Simulation summary

r²SCAN predicts that beryllium aluminium silicate (Be3Al2Si6O18) (space group No. 192) (at 300 K) has a lattice thermal conductivity within one 100 nm grain (a) of 6.5 W/(m K), a lattice thermal conductivity within one 100 nm grain (b) of 6.5 W/(m K) and a lattice thermal conductivity within one 100 nm grain (c) of 9.6 W/(m K).

r²SCAN gives MgWO4 (space group P2/c) (at 600 K) a lattice thermal conductivity within one 100 nm grain (a) of 3.2 W/(m K), a lattice thermal conductivity within one 100 nm grain (b) of 2.5 W/(m K) and a lattice thermal conductivity within one 100 nm grain (c) of 2.8 W/(m K).

r²SCAN gives La6NiGe2S14 (space group No. 143) (at 600 K) a lattice thermal conductivity within one 100 nm grain (a) of 0.71 W/(m K), a lattice thermal conductivity within one 100 nm grain (b) of 0.71 W/(m K) and a lattice thermal conductivity within one 100 nm grain (c) of 0.83 W/(m K).

r²SCAN predicts that SnGeO4 (space group I41md) (at 600 K) has a lattice thermal conductivity within one 100 nm grain (a) of 5.0 W/(m K), a lattice thermal conductivity within one 100 nm grain (b) of 5.0 W/(m K) and a lattice thermal conductivity within one 100 nm grain (c) of 7.6 W/(m K).

r²SCAN+rVV10 predicts that HoAgTe2 (space group P-421m) (at 300 K) has a lattice thermal conductivity within one 100 nm grain (a) of 0.94 W/(m K), a lattice thermal conductivity within one 100 nm grain (b) of 0.94 W/(m K) and a lattice thermal conductivity within one 100 nm grain (c) of 0.70 W/(m K).

r²SCAN predicts that La2HfO5 (space group Cmcm) (at 300 K) has a lattice thermal conductivity within one 100 nm grain (a) of 4.8 W/(m K), a lattice thermal conductivity within one 100 nm grain (b) of 2.8 W/(m K) and a lattice thermal conductivity within one 100 nm grain (c) of 4.5 W/(m K).

r²SCAN+rVV10 gives ZnIn2Se2S2 (space group No. 1) (at 300 K) a lattice thermal conductivity within one 100 nm grain (a) of 2.8 W/(m K), a lattice thermal conductivity within one 100 nm grain (b) of 3.1 W/(m K) and a lattice thermal conductivity within one 100 nm grain (c) of 3.4 W/(m K).

r²SCAN predicts that ZnGaAlS4 (space group No. 82) (at 300 K) has a lattice thermal conductivity within one 100 nm grain (a) of 4.8 W/(m K), a lattice thermal conductivity within one 100 nm grain (b) of 4.8 W/(m K) and a lattice thermal conductivity within one 100 nm grain (c) of 6.2 W/(m K).

r²SCAN predicts that Zn2GeSe4 (space group I-42m) (at 600 K) has a lattice thermal conductivity within one 100 nm grain (a) of 1.7 W/(m K), a lattice thermal conductivity within one 100 nm grain (b) of 1.7 W/(m K) and a lattice thermal conductivity within one 100 nm grain (c) of 2.9 W/(m K).

r²SCAN predicts that LaAgO3 (space group No. 57) (at 600 K) has a lattice thermal conductivity within one 100 nm grain (a) of 1.9 W/(m K), a lattice thermal conductivity within one 100 nm grain (b) of 2.1 W/(m K) and a lattice thermal conductivity within one 100 nm grain (c) of 3.6 W/(m K).

r²SCAN+U gives MoSiP3O11 (space group No. 167) (at 600 K) a lattice thermal conductivity within one 100 nm grain (a) of 1.8 W/(m K), a lattice thermal conductivity within one 100 nm grain (b) of 1.8 W/(m K) and a lattice thermal conductivity within one 100 nm grain (c) of 2.1 W/(m K).

r²SCAN+rVV10 gives CsHoS2 (space group No. 166) (at 300 K) a lattice thermal conductivity within one 100 nm grain (a) of 3.4 W/(m K), a lattice thermal conductivity within one 100 nm grain (b) of 3.4 W/(m K) and a lattice thermal conductivity within one 100 nm grain (c) of 1.8 W/(m K).

r²SCAN gives BaMgB2O5 (space group No. 14) (at 600 K) a lattice thermal conductivity within one 100 nm grain (a) of 0.71 W/(m K), a lattice thermal conductivity within one 100 nm grain (b) of 1.4 W/(m K) and a lattice thermal conductivity within one 100 nm grain (c) of 1.2 W/(m K).

r²SCAN gives KTe3O6F (space group No. 148) (at 300 K) a lattice thermal conductivity within one 100 nm grain (a) of 1.3 W/(m K), a lattice thermal conductivity within one 100 nm grain (b) of 1.3 W/(m K) and a lattice thermal conductivity within one 100 nm grain (c) of 0.45 W/(m K).

r²SCAN predicts that lithium hexafluoroplatinate(IV) (Li2PtF6) (space group No. 136) (at 300 K) has a lattice thermal conductivity within one 100 nm grain (a) of 2.7 W/(m K), a lattice thermal conductivity within one 100 nm grain (b) of 2.7 W/(m K) and a lattice thermal conductivity within one 100 nm grain (c) of 2.3 W/(m K).

r²SCAN predicts that PdF3 (space group P321) (at 300 K) has a lattice thermal conductivity within one 100 nm grain (a) of 1.5 W/(m K), a lattice thermal conductivity within one 100 nm grain (b) of 1.5 W/(m K) and a lattice thermal conductivity within one 100 nm grain (c) of 2.4 W/(m K).